ZrSSe, free-standing 2D crystal | PBE | electron affinity (EA): 5.2 eV
InSe (indium(II) selenide), free-standing 2D crystal, bilayer, one layer rotated by 180°, Se directly above Se | optB86b-vdW | electron affinity (EA): 4.8 eV
SnSb2Te4, free-standing 2D crystal, bilayer, parallel stacking, Te over Sb | PBE | electron affinity (EA): 4.3 eV
Tl2O (dithallium oxide), free-standing 2D crystal, bilayer, parallel stacking, Tl over O | HSE06@PBE | electron affinity (EA): 4.0 eV
InSbSe2Te, free-standing 2D crystal, double layer, no relative rotation, tellurium above deeper-lying selenium | RPBE+D3 (remark: doubtful) | electron affinity (EA): 5.5 eV
ordered InSe0.5S0.5, free-standing 2D crystal, 2L, θ = 180°, Se atop In | r2SCAN+D4 (remark: doubtful) | electron affinity (EA): 4.6 eV
ordered In0.5Ga0.5S, free-standing 2D crystal | r2SCAN+D4 (remark: doubtful) | electron affinity (EA): 4.4 eV
MoTe2 (molybdenum(IV) telluride), free-standing 2D crystal, 2L, θ = 180°, Te atop Mo | PBE | electron affinity (EA): 3.8 eV
GaS, sheet, two layers, parallel, S over S | rev-vdW-DF2 | electron affinity (EA): 4.0 eV
Bi2Se3 (dibismuth triselenide), free-standing 2D crystal, parallel-stacked bilayer, Se on top of Se | PBE+D3 | electron affinity (EA): 5.1 eV
SnSSe, free-standing 2D crystal, bilayer, one layer rotated by 180°, Se directly above Se | PBEsol+D3 (remark: doubtful) | electron affinity (EA): 5.5 eV
SnS2, sheet, two layers, turned 180°, S over S | PBE+D3(BJ) | electron affinity (EA): 5.3 eV
Ge2SbScSe5, sheet | r2SCAN+rVV10 (remark: doubtful) | electron affinity (EA): 4.1 eV
CrPCl, free-standing 2D crystal | HSE06 (remark: doubtful) | electron affinity (EA): 5.3 eV
WSSe, free-standing 2D crystal, bilayer, 0° twist, S at the hollow site | LDA (remark: doubtful) | electron affinity (EA): 3.6 eV
BiSbSe2Te, sheet, two layers, parallel, Se over Se | PBE+D3(BJ) | electron affinity (EA): 4.7 eV
WSeTe, sheet, two layers, parallel, Se over a hollow | rVV10 (remark: doubtful) | electron affinity (EA): 3.4 eV
InTe, sheet, two layers, turned 180°, Te over Te | r2SCAN+D3(BJ) | electron affinity (EA): 3.9 eV
Bi2Te3 (dibismuth tritelluride), free-standing 2D crystal, bilayer, parallel stacking, Te over Bi | RPBE+D3 | electron affinity (EA): 4.2 eV
GaSe (gallium monoselenide), free-standing 2D crystal | PBEsol+D3(BJ) | electron affinity (EA): 3.9 eV
GeBiSbSe4, sheet | HSE06 (remark: doubtful) | electron affinity (EA): 4.8 eV
BiAsSe2Te, sheet, two layers, parallel, Te over Se | LDA (remark: doubtful) | electron affinity (EA): 5.3 eV
CdF2 (cadmium difluoride), free-standing 2D crystal, parallel-stacked bilayer, F on top of F | PBE+D3(BJ) | electron affinity (EA): 5.2 eV
WTe2, sheet, two layers, turned 180°, Te over a hollow | PBE | electron affinity (EA): 3.6 eV